DFT results

| formula | case | method | remark | result |
|---|---|---|---|---|
| interstitially incorporated C close to where the SiO$_{2}$ film meets the 4H-SiC(1-100) substrate | interface 2, 0.6 Å into a-SiO$_{2}$, bonds to 1 C + 1 O (q = +2) and to 1 C + 2 Si (q = -2) | HISS | one site in one model; not converged with the cell's size; the same calculation in HSE06 missed its lab check | U_eff = E(q+1) + E(q−1) − 2E(q) at q = -1 0.67 eV |
| hydrogen interstitial near the interface between orthorhombic Hf$_{0.5}$Zr$_{0.5}$O$_{2}$(100) and amorphous SiO$_{2}$ | site in a-SiO$_{2}$ at 6.4 Å from interface no. 1, bound to 1 O in the +1 state and to 1 Si in the -1 state | TASK | one site in one model; the H stays a proton, with its electrons on the stack's own atoms; its depth differs with its charge; the same calculation in HSE06 missed its lab check | U_eff = E(q+1) + E(q−1) − 2E(q) at q = 0 -0.45 eV |
| interstitial H near the interface of HfO2 on Si(001) | 0.1 Å into the amorphous HfO2 from interface 2, the lower (001) face of Si against HfO2, bonded to 1 O at charge +1, bonded to 1 H at charge -1 | TASK | one site in one model; its rebonding leaves an atom further out short of a bond; the defect moves or rebonds away from this site; its depth differs with its charge; the same calculation in HSE06 missed its lab check | U_eff = E(q+1) + E(q−1) − 2E(q) at q = 0 -0.80 eV |
| H interstitial in the interfacial region of HfO$_{2}$ on In-terminated (001) InAs | 6.2 Å into the InAs from interface 1, the upper cation-terminated (001) face of InAs against HfO2, bonded to 1 As at charge +1, bonded to 1 In at charge -1 | DFT (r2SCAN) | one site in one model; its depth differs with its charge; the same calculation in HSE06 missed its lab check | U_eff = E(q+1) + E(q−1) − 2E(q) at q = 0 -0.57 eV |
| O_i near the a-HfO$_{2}$/1L-MoS$_{2}$ interface | 0.0 Å into the monolayer MoS2 from interface 2, bonded to 1 Hf + 1 S at charge 0, bonded to 1 Hf + 1 S at charge -2 | r2SCAN+rVV10 | one site in one model; includes a wider rearrangement of the stack; not converged with the cell's size; the same calculation in HSE06 missed its lab check | U_eff = E(q+1) + E(q−1) − 2E(q) at q = -1 0.01 eV |
| interstitial-type H defect near the boundary of non-crystalline HfO$_{2}$ on non-crystalline In$_{2}$O$_{3}$ | site in a-HfO$_{2}$ at 3.4 Å from interface no. 1, bound to 1 O in the +1 state and to 2 Hf in the -1 state | hybrid DFT (HSE06) | one site in one model; not converged with the cell's size; its depth differs with its charge; this method missed its lab check | U_eff = E(q+1) + E(q−1) − 2E(q) at q = 0 -5.23 eV |
| interstitial-type H defect near the boundary of non-crystalline ZrO$_{2}$ on non-crystalline Al$_{2}$O$_{3}$ | site in a-ZrO$_{2}$ at 5.8 Å from interface no. 2, bound to 1 O in the +1 state and to 2 Zr in the -1 state | TASK | one site in one model; the H stays a proton, with its electrons on the stack's own atoms; its depth differs with its charge; the same calculation in HSE06 missed its lab check | U_eff = E(q+1) + E(q−1) − 2E(q) at q = 0 -2.36 eV |
| gallium vacancy near the heterointerface of pseudomorphic Al$_{0.25}$Ga$_{0.75}$N grown on GaN(0001) | 3.5 Å into the Al$_{0.25}$Ga$_{0.75}$N from interface 2, the N-face (000-1) of GaN against Al$_{0.25}$Ga$_{0.75}$N, site bonded to 4 N | HISS | one site in one model; a broken-symmetry spin state; the same calculation in HSE06 missed its lab check | U_eff = E(q+1) + E(q−1) − 2E(q) at q = 0 0.26 eV |
| gallium vacancy near the interface of Si$_{3}$N$_{4}$ with the two polar faces of Al$_{0.25}$Ga$_{0.75}$N | d = 3.2 Å from interface 1 on the Al$_{0.25}$Ga$_{0.75}$N side, metal-polar Al$_{0.25}$Ga$_{0.75}$N (0001) contacting Si$_{3}$N$_{4}$, 4×N coordination | HISS | one site in one model; a broken-symmetry spin state; the same calculation in HSE06 missed its lab check | U_eff = E(q+1) + E(q−1) − 2E(q) at q = 0 0.59 eV |
| near-interface C dangling bond (C_3 back-bonds) at SiO$_{2}$/diamond(111) | 0.9 Å into the diamond from interface 2 | HISS | one site in one model; the same calculation in HSE06 failed its lab check on Si and SiC | U_eff = E(q+1) + E(q−1) − 2E(q) at q = 0 3.60 eV |
| interstitial-type F defect near the boundary of non-crystalline HfO$_{2}$ on non-crystalline In$_{3}$GaZn$_{2}$O$_{8}$ | 0.6 Å deep in the amorphous HfO$_{2}$ measured from interface #2, number of Hf bonds 1 for charge +1 e and 2 for charge -1 e | DFT (r2SCAN) | one site in one model; includes a wider rearrangement of the stack; involves a charge at which the stack's own anions bond to each other; not converged with the cell's size; the same calculation in HSE06 missed its lab check | U_eff = E(q+1) + E(q−1) − 2E(q) at q = 0 0.01 eV |
| nitrogen on the oxygen site near the interface of a-SiO$_{2}$ on a-InGaZnO$_{4}$ | a-InGaZnO$_{4}$ side, 0.8 Å from interface 1, local coordination 1 Ga + 1 In + 1 Si | TASK | one site in one model; includes a wider rearrangement of the stack; the same calculation in HSE06 missed its lab check | U_eff = E(q+1) + E(q−1) − 2E(q) at q = 0 0.81 eV |
| interstitial H near the interface of orthorhombic HfO2(100) on amorphous Al2O3 | 1.5 Å into the orthorhombic HfO2 from interface 1, bonded to 1 Hf + 1 O at charge +1, bonded to 2 Hf at charge -1 | TASK | one site in one model; the H stays a proton, with its electrons on the stack's own atoms; the same calculation in HSE06 missed its lab check | U_eff = E(q+1) + E(q−1) − 2E(q) at q = 0 -3.31 eV |
| a Ga vacancy near the interface of Al2O3 on As-terminated In0.5Ga0.5As(001) | 5.4 Å into the In0.5Ga0.5As from interface 2, the lower As-terminated (001) face of In0.5Ga0.5As against Al2O3, at a site bonded to 4 As | hybrid DFT (HSE06) | one site in one model; the defect moves or rebonds away from this site; includes a wider rearrangement of the stack; not converged with the cell's size; this method missed its lab check | U_eff = E(q+1) + E(q−1) − 2E(q) at q = 0 -0.42 eV |
| vacant O site near the amorphous Al$_{2}$O$_{3}$/monolayer WSe$_{2}$ interface | a-Al$_{2}$O$_{3}$ side, 5.5 Å from interface 2, site with 3 Al nearest neighbors | r2SCAN+rVV10 | one site in one model; includes a wider rearrangement of the stack; an unsure charge correction; a lower structure may be missing; the same calculation in HSE06 missed its lab check | U_eff = E(q+1) + E(q−1) − 2E(q) at q = +1 -0.89 eV |
| hydrogen interstitial near the interface between orthorhombic Hf$_{0.5}$Zr$_{0.5}$O$_{2}$(100) and amorphous Al$_{2}$O$_{3}$ | 1.4 Å into the orthorhombic Hf0.5Zr0.5O2 from interface 1, bonded to 1 O + 1 Zr at charge +1, bonded to 2 Hf + 1 Zr at charge -2 | DFT (r2SCAN) | one site in one model; the H stays a proton, with its electrons on the stack's own atoms; the same calculation in HSE06 missed its lab check | U_eff = E(q+1) + E(q−1) − 2E(q) at q = 0 -2.63 eV; U_eff = E(q+1) + E(q−1) − 2E(q) at q = -1 3.19 eV |